Task: estimate the LAK result for the Si_Hf substitutional defect in the TiN(001)/m-HfO₂(010)/TiN(001) heterostructure (site in the monoclinic-phase HfO₂ film with 7 O bonds, 3.1 Å from the electrode's outermost plane at interface 1, 9.4×10¹³ cm⁻²) (remark: one site in one model; includes another atom's leaving its site; includes a wider rearrangement of the stack; not checked against measurements).
Answer: defect formation energy at the electrode's Fermi energy, with chemical potentials taken from Si and hcp Hf 1.88 eV